Within r2SCAN meta-GGA, the O atom (of those within 4 Å) whose 1s level changes most at an O vacancy (charge 0) in amorphous ternary oxide containing indium and zinc in a mole ratio of 1 to 1 (remark: such values missed their lab check; a learned potential made the glass; some sites may ionize in a larger cell; some sites aren't minima in HSE06; some sites include a lasting rearrangement of the glass) is found to have a size of the quadrupole coupling C_Q of ¹⁷O (mean over the 7 sites where it's bonded to 1 In and 3 Zn) of 2.08 MHz.

C on Si's site with added H near the interface of nitrided SiO2 on the polar faces of 4H-SiC (3.2 Å into the 4H-SiC from interface 1, the Si face, (0001), of 4H-SiC against nitrided SiO2) was studied in HSE06 hybrid DFT (remark: one site in one model; the passivant doesn't stay bonded at the defect; not checked against measurements), where its passivation reaction energy (negative if exothermic) exchanging atoms with H2 molecules (Fermi level at mid-gap of 4H-SiC) equals -0.50 eV.

wurtzite-structure AlN with 6.25% anion-site occupancy by oxygen and 2.08% charge-compensating metal-site vacancies ((0001) film at -2% biaxial strain, Al47N45O3 cell, lowest unconstrained path found for polarization reversal in 48 formula units) was studied in HSE06 on r2SCAN+rVV10 geometries, where its calculated band gap (at the transition state) equals 4.85 eV.

Cl on Se's site next to In on Zn's site in zinc-blende ZnSe [F-43m] (in its lowest form at each charge) was studied in HSE06 hybrid DFT (remark: the pair may not be bound; not checked against measurements), where its change in formation energy at a hydrostatic volume change of -1.5% (charge +2, Fermi level at the valence band top) equals 137 meV, its change in formation energy at a hydrostatic volume change of +1.5% (charge +2, Fermi level at the valence band top) equals -137 meV, its change in formation energy at -2% biaxial strain in the (001) plane in the most favourable orientation (charge +2, Fermi level at the valence band top) equals 263 meV, its change in formation energy at +2% biaxial strain in the (001) plane in the most favourable orientation (charge +2, Fermi level at the valence band top) equals 30 meV, its change in formation energy at -1% strain under uniaxial stress along [110] in the most favourable orientation (charge +2, Fermi level at the valence band top) equals 124 meV and its change in formation energy at +1% strain under uniaxial stress along [110] in the most favourable orientation (charge +2, Fermi level at the valence band top) equals 7 meV.

Within r2SCAN+rVV10, the reaction Al-O + HF → Al-F + H-O of one molecule with one Al-O bond in amorphous MgAl2O4 (at one 1.74 Å bond picked as typical, with the attacked Al bonded to 4 O, and the leaving O to 2 Al and 1 Mg at angles of 94° and 122° to the bond) (remark: a learned potential made the glass; the molecule falls apart with no barrier; the attacked bond doesn't fully break) is found to have a calculated gap of the cell at Γ (in the product) of 3.94 eV.

F-43m ZnSe containing 3.4×10²⁰ cm⁻³ of Cl_Se defects (1.56% of Se sites) (periodic array of neutral dopants, at the undoped r2SCAN lattice, no spin-orbit coupling) was studied in TASK on r2SCAN geometries (remark: not checked against measurements), where its Fermi level above the conduction band edge (undoped host with as many electrons in jellium) equals 0.770 eV.

Within DFT (PBEsol), the band of the Ru-O stretch of O bonded to Ru (one mode per cell) at the reacting site after the step RuO4 → RuO3* + O* on bare platinum (111) substrate (1.1 nm² cell) (remark: not checked against measurements; the product may have lower forms) is found to have an infrared intensity (per cell, field normal to the surface) of 65 km/mol.

Ni4W [I4/m] (averaged over orientations, single crystal with fully diffuse surfaces) was studied in r2SCAN + a Boltzmann size-effect model (remark: not checked against measurements; its bulk resistivity comes from a calculation that missed its lab check), where its thin-film resistivity at 295 K (5 nm thick) equals 41.4 μΩ cm, its thin-film resistivity at 295 K (10 nm thick) equals 34.4 μΩ cm, its thin-film resistivity at 295 K (20 nm thick) equals 31.0 μΩ cm and its thin-film resistivity at 295 K (50 nm thick) equals 29.0 μΩ cm.

Within DD-r2SCAN, a bismuth substitutional on lanthanum (BiLa) in A-La2O3 (net spin 0 μB at charge 0 and 1 μB at charge -1, in a metastable form at charge 0) (remark: one charge is never the lowest (negative U); such values missed their lab check) is found to have a relaxation energy (charge 0, from the geometry of charge -1) of 1.51 eV, a Huang Rhys factor (charge 0, from the geometry of charge -1) of 63, an effective phonon energy (charge 0, along the 0/-1 configuration coordinate) of 21 meV and an effective phonon energy (charge -1, along the 0/-1 configuration coordinate) of 22 meV.

Within PW6B95-D3(BJ)//ωB97X-D3(BJ), the gas-phase abstraction Ta(CH3)3Cl2 + NH2 → Ta(CH2)(CH3)2Cl2 + NH3 (remark: the same calculation in ωB97M-V missed its lab check on transition metals' reaction enthalpies) is found to have a reaction enthalpy at 298 K of -43.0 kJ/mol.

the reaction intermediate for W–O bond cleavage by Cl⁻ in WO2(OH)-OWO2OH (WO3 cluster model) in aqueous solution (3 further explicit waters, etchant at 1 mol/L, a path on which the metal first binds the new group; at this point: with the bond whole and a new group other than water on the metal) was studied in B3LYP-D4/C-PCM, where its W-O distance (bond to the leaving group) equals 1.908 Å, its W-Cl distance (new bond) equals 2.739 Å and its angle between the new bond and the bond to the leaving group equals 81 degrees.

Within rev-vdW-DF2, the band of the C-H stretch of CH3 bonded to N (one mode per cell) at the reacting site after the step O-H* + HfCp(NMe2)3 → O-Hf(NMe2)3* + CpH on α-cristobalite SiO2(101) surface with 4.9 single silanol groups per nm² (1.6 nm² cell) (remark: not checked against measurements; the product may have lower forms) is found to have an infrared intensity (per cell, field normal to the surface) of 7.2 km/mol.

A C atom (bonded to O and 2 C; one of 3 alike) of intact adsorbed Ir(acac)3 on bare Ir(111) slab (coverage 0.63 per nm²) was studied in r2SCAN on r2SCAN+rVV10 geometries (remark: a charge-transfer final state, so the main line may lie higher), where its Bader charge of C (with the core hole, counting its charge) equals -0.47 e and its adsorbate's gain of Bader electrons with the core hole (which overstates the charge transfer) equals 0.93.

The band of the rock of CH3 bonded to Si (mixed with the antisymmetric Si-C stretch of CH3 bonded to Si; the 2nd highest in wavenumber of 3 such; 2 modes per cell) at the reacting site after the step O-H* + SiMe3(NMe2) → O-SiMe3* + HNMe2 on TiN(111) with 1 ML O in the next-layer N positions and H on one third of the O (0.9 nm² cell) was studied in rev-vdW-DF2 (remark: not checked against measurements; an idealized termination; the product may have lower forms), where its infrared intensity (per cell, field normal to the surface) equals 0.0 km/mol.

Migration of the copper interstitial in hexagonal GeO2 (path: the lowest for long-range travel along one line, charge +2) was studied in DFT (PBEsol) (remark: a rival form or path lies close; the supercell may bias an open shell's anisotropy; not checked against measurements), where its slope of the migration barrier with tensile biaxial strain in the (001) plane equals -1 meV/%, its slope of the migration barrier with tensile strain under uniaxial stress along [100] (minimum over orientations) equals -6 meV/% and its slope of the migration barrier with tensile strain under uniaxial stress along [100] (maximum over orientations) equals 10 meV/%.

Within r2SCAN meta-GGA, Mg-substituted polar orthorhombic Hf0.5Zr0.5O2 with Mg on 3.12% of cation sites, having compensating vacancies on 1.56% and uncompensated vacancies on 1.56% of its O sites (stress-free, one quasi-random Zr16Hf15MgO62 cell, uniform polarization reversal with oxygen crossing the cation planes, through Pbcm) (remark: the same calculation in r2SCAN+rVV10 missed its lab check; real films switch at far lower fields) is found to have an intrinsic coercive field from the path's steepest slope (forward) of 16.6 MV/cm and an intrinsic coercive field from the path's steepest slope (backward) of 16.0 MV/cm.

Li/Ga co-doped rocksalt ZnO with 16.7% Li and 16.7% Ga on the cation sites (stress-free, one quasi-random Zn32Li8Ga8O48 cell) was studied in r2SCAN+rVV10 (remark: not checked against measurements), where its lattice constant a equals 4.213 Å.

K on Ti's site in Ti5Si3 [P63/mcm] (the lowest of the inequivalent sites) was studied in optB86b-vdW on r2SCAN geometries (remark: not checked against measurements), where its solution energy (against bulk K and bulk Ti) equals 4.94 eV.

an MFM capacitor at V = 0 (film: Pca21 Hf0.5Zr0.5O2 (001), both electrodes: TiN (111) with N termination) (8 cation planes thick, ordered alloy, rock-salt TiN strained to fit the film, abrupt single-domain model, polarization counted from cubic fluorite, with 1/2 H added for each outermost cation at its top interface) was studied in PBEsol with a finer k-mesh on r2SCAN+rVV10 geometries (remark: not checked against measurements; an electrode reconstructed), where its energy difference between the polarities (polarized up minus down) equals 0.37 J/m².

Within r2SCAN meta-GGA, the hydrogen–germanium complex (H_i–Ge_Si) in 4H-SiC (on the quasi-cubic site of Si, net spin 0 μB at charge +1 and 1 μB at charge 0, in a metastable form at charge +1) (remark: a lower electronic state was found; one charge is never the lowest (negative U); one vibration describes it poorly; such values missed their lab check) is found to have a Huang Rhys factor (charge +1, from the geometry of charge 0) of 17, an effective phonon energy (charge +1, along the +1/0 configuration coordinate) of 141 meV and an effective phonon energy (charge 0, along the +1/0 configuration coordinate) of 70 meV.

Al(CH3)2* dissociation to Al(CH3)* and CH3* on Al–Co-terminated CoAl(110) with an adlayer of 14.3 Al atoms nm⁻² (0.91 nm² cell) was studied in harmonic transition-state theory on r2SCAN+rVV10//rev-vdW-DF2 (remark: the same calculation in rev-vdW-DF2 missed its lab check on clean surfaces' barriers; an adsorbed state may be short-lived; no saddle, as the path falls straight to the products; the slab's lower magnetic state isn't used), where its log10 of the forward rate constant in s⁻¹ (200 °C) equals 13.0, its log10 of the forward rate constant in s⁻¹ (300 °C) equals 12.9 and its log10 of the forward rate constant in s⁻¹ (400 °C) equals 12.8.

ReAl6 [Cmcm] (0.2 at.% excess Re) was studied in PBEsol + dilute-defect thermodynamics (remark: the same calculation in r2SCAN missed its lab check on diffusion in compounds; a lower path may exist; may not be converged with the cell's size), where its effective activation energy at 300 °C of diffusion by the Re vacancy, formation plus migration (along c) equals 6.97 eV.

A Zn atom (bonded to 4 O; 3.69 Å from the defect) at an O vacancy holding two H (charge +2; as one H on metal and a hydroxyl; the missing O was bonded to 2 In and 2 Zn; nearest metals Zn at 1.9 Å, In at 2.4 Å, Zn at 2.7 Å, In at 2.7 Å and Zn at 3.1 Å) in amorphous ternary oxide containing indium and zinc in a mole ratio of 1 to 2 was studied in r2SCAN meta-GGA (remark: not checked against measurements; a learned potential made the glass; without the cell's charged background, about 0.2 eV higher per unit of positive charge; with the core hole its sign may differ), where its initial-state Zn 1s binding-energy shift (relative to its element's mean in the defect-free film) equals -0.14 eV and its initial-state Zn 1s binding-energy shift (relative to the same atom without the defect) equals -0.12 eV.

Within r2SCAN+rVV10, a titanium substitutional on bismuth (TiBi) in BiSbTe3 [P2/m] (an ordered alloy) is found to have a Bader charge of the Ti atom (defect charge +1) of 1.53 e and a Bader charge of the Ti atom (defect charge 0) of 1.43 e.

Within r2SCAN with HSE06 band edges, Fe on Zn's site in MgZnO2 [Pmc21] (an ordered alloy) (remark: such peaks were too low in GaN; this method missed its lab check on levels) is found to have an emission peak if radiative (hole capture at charge 0) of 2.36 eV.

surface-bound CH2N on aluminum-terminated NiAl(100) was studied in rev-vdW-DF2, where its net Bader charge on the adsorbate equals -2.04 e, its work function change on adsorption (one adsorbate per 1.0 nm²) equals -0.01 eV and its highest harmonic wavenumber of the adsorbate equals 2929 cm-1.

the surface reaction HCOOH(ads) → COOH(ads) + H(ads) on Ru(10-15) precovered with 1.8 ethylcyclopentadienyl groups per nm² (1.69 nm² cell) was studied in RPBE//rev-vdW-DF2 (remark: the saddle is mainly another motion than the bond's breaking), where its reverse activation barrier from the separately adsorbed products equals 0.82 eV.

Within r2SCAN+rVV10, a bilayer of ZrSSe (Se-Zr-S from the bottom) on ZrSe2 in AbC AcB stacking (sites lettered from the bottom, anions in capitals, strained to a common lattice) (remark: not checked against measurements) is found to have a valence band maximum relative to the vacuum above (at Γ) of -5.785 eV, a share of the valence band maximum on layer 1 from the bottom of 99 %, a share of the valence band maximum on layer 2 from the bottom of 1 %, a conduction band minimum relative to the vacuum above (at M) of -5.095 eV, a share of the conduction band minimum on layer 1 from the bottom of 0.00 % and a share of the conduction band minimum on layer 2 from the bottom of 100 %.

Within r2SCAN-D4//ωB97X-D3(BJ), the gas-phase dissociative electron attachment e⁻ + Si(GeH3)(NMe2)3 → Si(GeH3)(NMe2)2 + NMe2⁻ (remark: not checked against measurements) is found to have a thermochemical threshold energy at 0 K of 3.19 eV.

A random O atom in amorphous In-Ga-Zn-O (In:Ga:Zn = 5:1:3) (defect-free) was studied in r2SCAN with half a core hole (remark: such values missed their lab check; a learned potential made the glass), where its centroid of the O K-edge absorption (over 528 to 548 eV, with 1 eV broadening, calibrated to ZnO's measured peak, mean over 48 sites) equals 538.63 eV, its centroid of the O K-edge absorption (over 528 to 548 eV, with 1 eV broadening, calibrated to ZnO's measured peak, lowest of 48 sites) equals 537.92 eV, its centroid of the O K-edge absorption (over 528 to 548 eV, with 1 eV broadening, calibrated to ZnO's measured peak, highest of 48 sites) equals 539.29 eV, its scatter (1σ) of the centroid of the O K-edge absorption (over 48 sites) equals 0.28 eV and its centroid of the O K-edge absorption (over 528 to 548 eV, with 1 eV broadening, calibrated to ZnO's measured peak, mean over the 6 sites where it's bonded to 2 In and 1 Ga) equals 538.76 eV.

a Si vacancy near the interface between SiO2 and relaxed Si0.5Ge0.5(001) (4.9 Å into the Si0.5Ge0.5 from interface 2, at a site bonded to 2 Ge + 2 Si, Fermi level at the VBM of Si0.5Ge0.5, against Si) was studied in HSE06 hybrid DFT (remark: one site in one model; a nearby site is lower; a lower state of another sort isn't counted; not checked against measurements), where its formation energy (charge -1) equals 3.36 eV.

Within LAK on r2SCAN geometries, an In atom (bonded to 4 O; 3.79 Å from the defect) at interstitial H (charge +1; as a hydroxyl; nearest metals In at 2.4 Å, In at 2.6 Å, In at 2.7 Å, In at 2.8 Å and In at 3.1 Å) in amorphous In-Ga-Zn-O (In:Ga:Zn = 10:1:1) (remark: such values missed their lab check, which had only other elements; a learned potential made the glass) is found to have a quadrupole coupling C_Q of ¹¹⁵In of -213 MHz.